Computed values

formula & symmetry & case & experiment & theory & remark & result \\
\hline
SiF2 on the bare copper (111) surface & - & coverage 1.14 per nm², intact & - & vdW-DF2 & the same calculation in r2SCAN+rVV10 missed its lab check & adsorption energy (negative if bound) -0.91 eV \\
diamond cubic Si & Fd-3m & O on Si's site, in its lowest form at each charge & Si (Fd-3m): defect level above the valence band 0.41 eV (for O, acceptor) & HSE06 hybrid DFT & - & transition level above valence band (0/-1) 0.90 eV; pressure coefficient of the transition level's height above the valence band (0/-1) 26 meV/GPa; pressure coefficient of the transition level's depth below the conduction band (0/-1) -43 meV/GPa \\